First-principles data

## Hf3Te2 (space group I4/mmm), +4.5% uniaxial strain along [100]
SCAN+rVV10 results
density of states within about 0.2 eV of the Fermi level: 0.453 states/eV per atom
energy relative to the unstrained cell: 14.21 meV/atom
uniaxial stress, positive in tension: 4.492 GPa

## ordered Zr₀.₂₅Ti₀.₇₅Te₂ (space group #166), uniaxial strain ∥ [1-100]: -1.5%
r2SCAN+D3(BJ) results
mean transverse strain: 0.350 %

## Co₂FePd₅ (space group #139)
HSEsol results
density of states within about 0.2 eV of the Fermi level: 0.312 states/eV per atom
spin polarisation near the Fermi level: -50.04 %
largest spin moment on one atom: 3.815 μB

## Ga₂O₃ (space group #62), fixed Sc₂O₃ cell
HISS results
remark: doubtful: the cells may differ in a second way, such as a distortion that only some of them made, so their differences needn't come from the stated change
calculated smallest direct gap: 3.754 eV
experiment: unstrained Ga2O3 (β, C2/m): smallest direct gap 4.9 eV (ARPES)

## ordered Sn₀.₅Ge₂Si₀.₅N₄ (space group #160)
PET-OMat-S (machine-learned potential) results
volume: 10 Å³/atom

## CIN (space group #160), at p = 4 GPa
HSE06+D3 results
lattice constant a: 6.131 Å
lattice constant c: 5.729 Å
density: 4.085 g/cm³
mean distance to the nearest neighbour: 1.435 Å
shortest distance from C to its first shell of neighbours: 1.156 Å
longest distance from C to its first shell of neighbours: 1.156 Å
experiment: CIN (hexagonal, R3m) at ambient pressure: a = 6.87, c = 6.02 Å

## δ′-NNb, at p = 2.5 GPa
PET-OMAD-S (machine-learned potential) results
shear modulus (Hill average): 175.5 GPa
Young's modulus (Hill average): 441.7 GPa
elastic constant C11: 520.1 GPa
elastic constant C12: 204.3 GPa
elastic constant C13: 187.4 GPa
elastic constant C33: 544.9 GPa
experiment: NNb (hexagonal) at ambient pressure: Young's modulus 480 GPa; NNb (phase not stated) at ambient pressure: shear modulus 156 GPa (isotropic average)

## BeMgSe₂ (space group #26)
r²SCAN results
highest zone-centre vibration of the computed cell: 513.3 cm⁻¹
energy of mixing from MgSe and BeSe in the P63mc structure: 55.31 meV/atom

## tetragonal PtS
HSE results
calculated band gap: 1.7 eV
experiment: band gap 0.64 eV (thermal gap)

## Sc₃SeTe₂ (space group #164), uniaxial strain ∥ [0001]: -4.5%
optB88-vdW results
density of states within about 0.2 eV of the Fermi level: 0.761 states/eV per atom
energy relative to the unstrained cell: 8.407 meV/atom
uniaxial stress, positive in tension: -2.632 GPa

## CdZn4Te5 (space group R3m)
GGA-PBEsol results
elastic Debye temperature: 207.0 K

## Cd₂CsKPo₂S (space group #8)
r²SCAN results
lowest optical phonon at the zone centre (negative if imaginary): 39.52 cm⁻¹

## BaI₆K₂Sn (space group #146), uniaxial strain ∥ [11-20]: +1.6%
GGA-PBEsol results
calculated band gap: 2.8 eV

## Ga₂TaV (space group #38)
GGA-PBEsol results
volume: 15 Å³/atom

## Sb₃Se₂ (space group #166)
PET-OMat-S (machine-learned potential) results
lowest optical phonon at the zone centre (negative if imaginary): 49.81 cm⁻¹

## InScZr (space group #107)
r²SCAN results
volume: 23 Å³/atom